Computed values

ordered Mg0.5Zn0.5F2 (space group #30) by r2SCAN meta-GGA => electron density of states mass 0.52 m_e, effective density of conduction states at 300 K 9.3e+18 per cm³, distance to the next conduction band 4.18 eV, hole mass 2.8 m_e, hole density of states mass 5.8 m_e, effective density of valence states at 300 K 3.5e+20 per cm³
K2NaCaBr5 (space group #36) by r²SCAN+rVV10 => electron density of states mass 0.39 m_e, effective density of conduction states at 300 K 6.1e+18 per cm³, distance to the next conduction band 0.20 eV, hole mass 9.3 m_e, hole density of states mass 9.3 m_e, effective density of valence states at 300 K 7.2e+20 per cm³
BaPdThSe3 (space group #63) by r²SCAN+rVV10 => electron density of states mass 2.2 m_e, effective density of conduction states at 300 K 8.4e+19 per cm³, distance to the next conduction band 0.00 eV, hole mass 1.3 m_e, hole density of states mass 2.0 m_e, effective density of valence states at 300 K 7.2e+19 per cm³
AgMoO2(AsO4) (space group #19) by r2SCAN meta-GGA => electron density of states mass 3.5 m_e, effective density of conduction states at 300 K 1.6e+20 per cm³, distance to the next conduction band 0.00 eV, hole mass 15 m_e, hole density of states mass 18 m_e, effective density of valence states at 300 K 1.9e+21 per cm³
ZnAl2S4 (space group #121) by r2SCAN meta-GGA => electron density of states mass 0.94 m_e, effective density of conduction states at 300 K 2.3e+19 per cm³, distance to the next conduction band 0.00 eV, hole mass 1.1 m_e, hole density of states mass 6.8 m_e, effective density of valence states at 300 K 4.5e+20 per cm³
SrAg2PuF8 (space group #47) by r2SCAN meta-GGA => electron density of states mass 41 m_e, effective density of conduction states at 300 K 6.5e+21 per cm³, distance to the next conduction band of its spin 0.00 eV, hole mass 12 m_e, hole density of states mass 11 m_e, effective density of valence states at 300 K 8.8e+20 per cm³
NaTlHfF6 (space group P-31c) by r2SCAN meta-GGA => electron density of states mass 0.78 m_e, effective density of conduction states at 300 K 1.7e+19 per cm³, distance to the next conduction band 0.85 eV, hole mass 1.7 m_e, hole density of states mass 1.8 m_e, effective density of valence states at 300 K 5.8e+19 per cm³
K3Pm2DySe6 (space group C2/m) by r²SCAN+rVV10 => electron density of states mass 1.4 m_e, effective density of conduction states at 300 K 3.9e+19 per cm³, distance to the next conduction band 0.36 eV, hole mass 0.71 m_e, hole density of states mass 1.4 m_e, effective density of valence states at 300 K 3.9e+19 per cm³
CsCuIF (space group #156) by r²SCAN+rVV10 => electron density of states mass 0.31 m_e, effective density of conduction states at 300 K 4.2e+18 per cm³, distance to the next conduction band 1.65 eV, hole mass 1.2 m_e, hole density of states mass 3.6 m_e, effective density of valence states at 300 K 1.7e+20 per cm³
Na2HgGeO4 (space group #31) by r2SCAN meta-GGA => electron density of states mass 0.35 m_e, effective density of conduction states at 300 K 5.3e+18 per cm³, distance to the next conduction band 1.85 eV, hole mass 8.9 m_e, hole density of states mass 20 m_e, effective density of valence states at 300 K 2.2e+21 per cm³
C13H11ClN2O2 (space group #2) by r²SCAN+rVV10 => electron density of states mass 13 m_e, effective density of conduction states at 300 K 1.2e+21 per cm³, distance to the next conduction band 0.03 eV, hole mass 7.5 m_e, hole density of states mass 9.4 m_e, effective density of valence states at 300 K 7.3e+20 per cm³
C13H13BrO3 (space group #9) by r²SCAN+rVV10 => electron density of states mass 4.4 m_e, effective density of conduction states at 300 K 2.3e+20 per cm³, distance to the next conduction band 0.02 eV, hole mass 19 m_e, hole density of states mass 12 m_e, effective density of valence states at 300 K 1e+21 per cm³
CoO2 (space group #12) by r²SCAN+U => electron density of states mass 15 m_e, effective density of conduction states at 300 K 1.4e+21 per cm³, distance to the next conduction band of its spin 0.01 eV, hole mass 5.3 m_e, hole density of states mass 11 m_e, effective density of valence states at 300 K 8.9e+20 per cm³
CsMnTe2 (space group #12) by r²SCAN+rVV10 => electron density of states mass 4.9 m_e, effective density of conduction states at 300 K 2.7e+20 per cm³, distance to the next conduction band of its spin 1.21 eV, hole mass 0.72 m_e, hole density of states mass 0.98 m_e, effective density of valence states at 300 K 2.4e+19 per cm³
C13H12N4O4 (space group #4) by r²SCAN+rVV10 => electron density of states mass 12 m_e, effective density of conduction states at 300 K 1.1e+21 per cm³, distance to the next conduction band 0.00 eV, hole mass 4.8 m_e, hole density of states mass 4.5 m_e, effective density of valence states at 300 K 2.4e+20 per cm³
C11H12CuMoN2O9P2 (space group #2) by r²SCAN+rVV10 => electron density of states mass 14 m_e, effective density of conduction states at 300 K 1.3e+21 per cm³, distance to the next conduction band of its spin 0.00 eV, distance to the conduction bottom of the other spin 0.42 eV, hole density of states mass 11 m_e, effective density of valence states at 300 K 9.5e+20 per cm³
AgUVO6 (space group P21/c) by r2SCAN meta-GGA => electron density of states mass 8.0 m_e, effective density of conduction states at 300 K 5.7e+20 per cm³, distance to the next conduction band 0.00 eV, hole mass 9.0 m_e, hole density of states mass 11 m_e, effective density of valence states at 300 K 9.4e+20 per cm³
Cs2PCl7 (space group Fm-3m) by r²SCAN+rVV10 => electron density of states mass 0.44 m_e, effective density of conduction states at 300 K 7.3e+18 per cm³, distance to the next conduction band 3.93 eV, hole mass 1.2 m_e, hole density of states mass 9.7 m_e, effective density of valence states at 300 K 7.5e+20 per cm³
MgCoGe2O6 (space group #14) by r²SCAN+U => electron density of states mass 0.38 m_e, effective density of conduction states at 300 K 5.8e+18 per cm³, distance to the next conduction band of its spin 0.97 eV, hole mass 15 m_e, hole density of states mass 8.1 m_e, effective density of valence states at 300 K 5.8e+20 per cm³
SrPbAc2O6 (space group #146) by r2SCAN meta-GGA => electron density of states mass 0.55 m_e, effective density of conduction states at 300 K 1e+19 per cm³, distance to the next conduction band 2.63 eV, hole mass 2.6 m_e, hole density of states mass 5.4 m_e, effective density of valence states at 300 K 3.1e+20 per cm³
ZnNiFeF6 (space group #102) by r²SCAN+U => electron density of states mass 0.31 m_e, effective density of conduction states at 300 K 4.3e+18 per cm³, distance to the next conduction band of its spin 0.37 eV, distance to the conduction bottom of the other spin 0.16 eV, hole mass 20 m_e, hole density of states mass 9.3 m_e
Co2P3O10 (space group P-1) by r²SCAN+U => electron density of states mass 22 m_e, effective density of conduction states at 300 K 2.5e+21 per cm³, distance to the next conduction band of its spin 0.59 eV, hole mass 37 m_e, hole density of states mass 13 m_e, effective density of valence states at 300 K 1.1e+21 per cm³
ZnMnF4 (space group #14) by r²SCAN+U => electron density of states mass 0.50 m_e, effective density of conduction states at 300 K 8.8e+18 per cm³, distance to the next conduction band of its spin 1.36 eV, hole mass 19 m_e, hole density of states mass 18 m_e, effective density of valence states at 300 K 1.9e+21 per cm³
Cs4RuO4 (space group #12) by r²SCAN+rVV10 => electron density of states mass 9.9 m_e, effective density of conduction states at 300 K 7.8e+20 per cm³, distance to the next conduction band of its spin 0.64 eV, hole mass 18 m_e, hole density of states mass 12 m_e, effective density of valence states at 300 K 1e+21 per cm³
Na4Y3AsS8 (space group R-3m) by r2SCAN meta-GGA => electron density of states mass 0.93 m_e, effective density of conduction states at 300 K 2.3e+19 per cm³, distance to the next conduction band 0.70 eV, hole mass 1.1 m_e, hole density of states mass 5.1 m_e, effective density of valence states at 300 K 2.9e+20 per cm³
CoSn(BO3)2 (space group R-3) by r²SCAN+U => electron density of states mass 0.53 m_e, effective density of conduction states at 300 K 9.8e+18 per cm³, distance to the next conduction band of its spin 0.25 eV, distance to the conduction bottom of the other spin 0.07 eV, hole mass 7.2 m_e, hole density of states mass 10 m_e
FeTiF6 (space group #5) by r²SCAN+U => electron density of states mass 37 m_e, effective density of conduction states at 300 K 5.6e+21 per cm³, distance to the next conduction band of its spin 0.00 eV, hole density of states mass 30 m_e, effective density of valence states at 300 K 4.2e+21 per cm³, distance to the next valence band of its spin 0.02 eV
Ba6Sb3As (space group P21/c) by r²SCAN+rVV10 => electron density of states mass 0.29 m_e, effective density of conduction states at 300 K 4e+18 per cm³, distance to the next conduction band 0.43 eV, hole mass 3.5 m_e, hole density of states mass 6.7 m_e, effective density of valence states at 300 K 4.3e+20 per cm³
Fr2Te (space group #225) by r²SCAN+rVV10 => electron density of states mass 0.28 m_e, effective density of conduction states at 300 K 3.7e+18 per cm³, distance to the next conduction band 1.96 eV, hole mass 2.3 m_e, hole density of states mass 8.8 m_e, effective density of valence states at 300 K 6.6e+20 per cm³
Na2CdMoF8 (space group #12) by r²SCAN+U => electron density of states mass 22 m_e, effective density of conduction states at 300 K 2.6e+21 per cm³, distance to the next conduction band of its spin 1.91 eV, distance to the conduction bottom of the other spin 1.09 eV, hole mass 44 m_e, hole density of states mass 13 m_e
Sr2YUS6 (space group #14) by r²SCAN+rVV10 => electron density of states mass 5.0 m_e, effective density of conduction states at 300 K 2.8e+20 per cm³, distance to the next conduction band of its spin 0.00 eV, hole density of states mass 28 m_e, effective density of valence states at 300 K 3.7e+21 per cm³, distance to the next valence band of its spin 0.00 eV
C24H24Cl2CuN8O10 (space group #2) by r²SCAN+rVV10 => electron density of states mass 15 m_e, effective density of conduction states at 300 K 1.4e+21 per cm³, distance to the next conduction band of its spin 0.69 eV, distance to the conduction bottom of the other spin 0.65 eV, hole density of states mass 15 m_e, effective density of valence states at 300 K 1.4e+21 per cm³